At the HSE06 (our DFT code, free layers: 2, k points: 12, layers: 4) level, O adsorbed on an Os/Ir/Os(0001) sandwich structure strained by +2% shows an energy of adsorption of additional oxygen from 1/2 up to 1 monolayer coverage of -1.75 eV.
According to the mean of r²SCAN and BEEF-vdW, atomic oxygen on a V monolayer on Cr/V(110) at a strain of +2% has an energy of adsorption of additional oxygen from 1/2 up to 1 monolayer coverage of -3.61 eV and an energy cost of switching the first and second atomic layers with O on the surface of 0.44 eV atom⁻¹.
At the r²SCAN (our DFT code, cutoff ev: 700) level, an O adlayer on a monolayer Ir film atop Ru on the Os(0001) substrate shows an energy of adsorption of additional oxygen from 1/2 up to 1 monolayer coverage of -0.25 eV.
According to HSE06 (VASP, free layers: 2, k points: 12, layers: 4), oxygen on a monolayer of Os on Ru on Os(0001) has an energy of adsorption of additional oxygen from 1/2 up to 1 monolayer coverage of -1.42 eV.
According to RPA (GPAW, free layers: 2, layers: 4), oxygen on Zr(0001) at +0.7% strain has an energy of adsorption of additional oxygen from 1/2 up to 1 monolayer coverage of -5.42 eV.
At the HSE06 (our DFT code, free layers: 3, k points: 16, layers: 6) level, O adsorbed on monolayer Al on Ag(111) under +3% strain shows an energy of adsorption of additional oxygen from 1/2 up to 1 monolayer coverage of -5.53 eV.
At the the mean of r²SCAN and BEEF-vdW level, oxygen on a monolayer of Tc on Co on Rh(111) shows an energy of adsorption of additional oxygen from 1/2 up to 1 monolayer coverage of -2.95 eV and an energy cost of switching the first and second atomic layers with O on the surface of 0.15 eV atom⁻¹.
According to HSE06 (VASP, free layers: 2, k points: 12, layers: 4, spin orbit: False), O adsorbed on a Re/Rh/Re(0001) sandwich structure strained by +3% has an energy of adsorption of additional oxygen from 1/2 up to 1 monolayer coverage of -3.24 eV.
At the r²SCAN (our DFT code) level, O adsorbed on monolayer Tc on Ru(0001) under +2% strain shows an energy of adsorption of additional oxygen from 1/2 up to 1 monolayer coverage of -3.06 eV.
According to r²SCAN (our DFT code, free layers: 2, k points: 12, layers: 4, smearing ev: 0.08, spin orbit: False), oxygen on a monolayer of Cu on Ir(111) has an energy of adsorption of additional oxygen from 1/2 up to 1 monolayer coverage of 0.2 eV.